Task: estimate the PBEsol+DMFT result for AlRh2La2Si (#99).
Answer: largest screened d-shell local moment in the paramagnetic phase 0.000 μ_B, largest equal-time local magnetic moment of any d shell 1.187 μ_B and mass enhancement m*/m 1.021

Q: What does PBEsol+U give for VInF3 (Pm-3m) (-3% biaxial strain in the (111) plane)?
A: The magnetization M is 0.00 μ_B/atom.

Q: What does BLYP give for Ru2ZrSi (#225) (uniaxially strained by -3% along [001])?
A: The average volume per atom is 15.6 Å³ per atom.

Q: What does DFT (r2SCAN) give for double perovskite LuBa2SbO6 (remark: without LO-TO splitting)?
A: The highest phonon wavenumber at q = 0 (without LO–TO splitting) is 757 cm⁻¹.